DFT results

According to DFT-PBEsol, a 5-atom W cluster on bare TiN(111), ending in Ti (lowest flat-lying form) (remark: includes a change of the slab's own moment; the slab's magnetism may be an artefact) has a shortest W-W distance in the cluster of 2.36 Å, a nearest-neighbor distance to a surface Ti atom of 2.48 Å, a cluster charge by Bader (QTAIM) partitioning of -2.80 e, a Hirshfeld-partitioned net spin moment on the supported cluster of 0.0 μ_B and an adhesion energy from a single-point free-cluster reference at the supported geometry (positive if bound) of 18.70 eV.